First-principles data

Compound  Space group  Functional  Volume [Å³/atom]
ReCsCl6  R-3m  PBEsol  29.8